First-principles data

LAK gives M'-LuTaO4 (uniaxial ε_[010] = +1.5%, ε_⊥ = 0) a conduction-band effective mass of 2.09 m_e.